Calculated properties

r²SCAN+U gives Mg3FeO4 (space group C2/m) a largest atom-resolved magnetic moment of 3.42 Bohr magnetons, a saturation magnetization of 0.00 T and a min(E_non-FM) − EFM of -14 meV per magnetic atom.
r²SCAN+rVV10 gives K3NaW2Tc2O12 (space group I-4m2) a largest atom-resolved magnetic moment of 1.23 Bohr magnetons, a saturation magnetization of 0.00 T, a magnitude of the spin polarization at the Fermi level of 0.0 % and a min(E_non-FM) − EFM of -293 meV per magnetic atom.
r²SCAN+U gives Ca4FeO5 (space group Cm) a largest atom-resolved magnetic moment of 3.51 Bohr magnetons, a saturation magnetization of 0.00 T and a min(E_non-FM) − EFM of -11 meV per magnetic atom.
r²SCAN+U gives CrGe2O6 (space group Amm2) (remark: the magnetic order is undecided) a largest atom-resolved magnetic moment of 1.92 Bohr magnetons, a saturation magnetization of 0.28 T, a magnitude of the spin polarization at the Fermi level of 100 % and a min(E_non-FM) − EFM of 1 meV per magnetic atom.